Calculations on W2MoTe4Se2 (P-6m2) with r²SCAN+rVV10 yield an electronic density of states N(E_F) with SO coupling of 0.014 per eV per atom.
With r2SCAN, we obtain for tetragonal MgAg2Sb (I4/mmm) an electronic density of states N(E_F) with SO coupling of 0.27 per eV per atom.
With r2SCAN, we obtain for rhombohedral Sr3Pt8Sn (R3m) an electronic density of states N(E_F) with SO coupling of 0.52 per eV per atom.
Calculations on orthorhombic Y2PdPtAl4 (Amm2) with r2SCAN yield an electronic density of states N(E_F) with SO coupling of 0.35 per eV per atom.
Calculations on hexagonal Y2Pt7Al12 (P-6) with r2SCAN yield an electronic density of states N(E_F) with SO coupling of 0.21 per eV per atom and a cohesive energy with SOC of 5.21 eV atom⁻¹.
Calculations on tetragonal Sr2CuOsO6 (I4/m) with r²SCAN+U yield an electronic density of states N(E_F) with SO coupling of 0.46 per eV per atom.
Calculations on monoclinic Sr2NiSb2 (C2/m) with r²SCAN+rVV10 yield an electronic density of states N(E_F) with SO coupling of 0.49 per eV per atom.
Calculations on CoRh2Pt (I-4m2) with r2SCAN yield an electronic density of states N(E_F) with SO coupling of 0.98 per eV per atom and a cohesive energy with SOC of 5.11 eV atom⁻¹.
Calculations on monoclinic Na2Mn2PaTe6 (C2/m) with r²SCAN+rVV10 yield an electronic density of states N(E_F) with SO coupling of 0.18 per eV per atom.
Calculations on orthorhombic PdPtB (Pmn21) with r2SCAN yield an electronic density of states N(E_F) with SO coupling of 0.23 per eV per atom.
Calculations on Y8Sn3AsTe4 (R-3m) with r²SCAN+rVV10 yield an electronic density of states N(E_F) with SO coupling of 0.21 per eV per atom.
Calculations on orthorhombic Mg3Au2Ga (Immm) with r2SCAN yield an electronic density of states N(E_F) with SO coupling of 0.32 per eV per atom.
Calculations on cubic Pt7Ga (Fm-3m) with r2SCAN yield an electronic density of states N(E_F) with SO coupling of 1.07 per eV per atom.
With r2SCAN, we obtain for rhombohedral LaAu12Al6 (R-3m) an electronic density of states N(E_F) with SO coupling of 0.24 per eV per atom.
With r2SCAN, we obtain for tetragonal La2CoAuN (P4/mmm) an electronic density of states N(E_F) with SO coupling of 0.56 per eV per atom.
With r2SCAN, we obtain for monoclinic Pt3Cu2Zn4 (C2/m) an electronic density of states N(E_F) with SO coupling of 0.30 per eV per atom and a cohesive energy with SOC of 3.62 eV atom⁻¹.